Simulation summary

Formula & Space group & Method & Result \\
\hline
Rb2HCl & P4/mmm, tetragonal & GGA-PBEsol & lattice parameter along the a axis 4.501 angstrom; lattice constant c 6.363 angstrom; mass per unit volume 2.672 g/cm3; mean nearest-neighbour distance 3.181 angstrom \\
Rb2InBiBr6 & R3 & GGA-PBEsol & ΔHf -1.28 eV per atom \\